Calculated properties

compound & symmetry & system & theory & remark & result \\
\hline
YGe3 & Cmcm & +1% biaxial strain in the (100) plane & DFT-LDA & - & D(E) averaged from about 0.2 eV below to about 0.2 eV above E$_F$ 0.330 states/eV per atom \\
orthorhombic GaAlSe$_3$ & No. 36 & - & r²SCAN+D3(BJ) & - & atomic volume 22.7 Å3/atom \\
cubic Ne & No. 225 & at 4.5 gigapascals & revTPSS & doubtful & hole effective mass (harmonic mean over directions) 3.673 m0 \\
tetragonal FeCu$_3$ & No. 139 & at the lattice parameters of FeIr$_3$ & SevenNet-l3i5 (machine-learned potential) & - & bulk modulus K 102 GPa \\
wolframite-type GaTaO$_4$ & No. 13 & -1% (010) biaxial strain & r²SCAN & doubtful & hole effective mass (harmonic mean over directions) 1.314 m0 \\
orthorhombic Li$_3$PO$_4$ & No. 62 & +1% (010) biaxial strain & r²SCAN+D3(BJ)-ATM & - & total energy per atom referenced to zero strain 0.721 meV per atom; average in-plane stress (tensile positive) 1.208 GPa \\
monoclinic BaAg$_2$GeS$_3$Se & No. 4 & -3% (100) biaxial strain & HSE & - & calculated band-gap energy 1.61 eV \\
monoclinic C$_{10}$H$_5$F$_5$Fe & No. 11 & at 2 gigapascals & rVV10 & - & calculated minimum direct band gap 2.629 eV \\
monoclinic Ru$_2$Ta$_2$C$_3$ & No. 12 & - & MACE-MPA-0 (machine-learned potential) & - & frequency of the lowest Γ-point optical mode (negative values denote imaginary frequencies) 93.30 1/cm \\
monoclinic La$_2$FeRu$_2$Ni & No. 12 & - & optPBE-vdW & - & E$_f$ -0.19 eV atom⁻¹ \\
Sb3N5 & C2/c & - & HSE & - & calculated band-gap energy 1.15 eV \\
Y2Nb2SiO9 & C2/m & on the lattice of La2Nb2SiO9 & HSE & - & calculated band-gap energy 0.84 eV \\
rhombohedral Ag$_2$MoBr$_6$ & No. 148 & - & DFT-LDA & doubtful: it includes the strain energy of another functional's geometry & E$_f$ -0.71 eV atom⁻¹ \\
trigonal Ti$_5$Ru$_3$Ga$_2$ & No. 156 & - & GGA-PBEsol & - & E$_f$ -0.23 eV atom⁻¹ \\
NaAgTe & Cmme & - & DFT-LDA & doubtful: it includes the strain energy of another functional's geometry & E$_f$ -0.35 eV atom⁻¹ \\
orthorhombic Na$_2$CoSe$_2$ & No. 72 & moments aligned ↑↑↓ & GGA-PBEsol & - & mean NN distance 2.594 Å \\